Formula  System  Functional  Remark  Result
Si(110):H (1 H per top Si)  etch step (*Si)(*SiH)SiCl2 + HCl(g) → (*Si)SiCl3 + *SiH2 (HCl breaking the Si-Si chain bond; once the site has reacted with 1 HCl), 1.25 nm² cell  r2SCAN+rVV10  this method missed its lab check on barriers  intrinsic activation barrier (referenced to the adsorbed reactants) 1.58 eV; transition-state energy relative to the separated reactants 1.39 eV; backward barrier 1.01 eV
clean TiN(100)  reaction Hf(NMe2)4 → C8H23HfN4* + H* (by C-H scission, on the surface's metal atoms; Hf(NMe2)4 = tetrakis(dimethylamido)hafnium) at a full inhibitor layer of butanethiol (bound by BuSH → C4H9S* + ½ H2; 5.6 per nm²), less one molecule per cell,, 1.78 nm² cell  r2SCAN+rVV10  not checked against measurements; from a constrained structure, not a true saddle; its electronic state is in doubt; the reference layer relaxed to a lower form  ΔE‡ (from the adsorbed state) 3.40 eV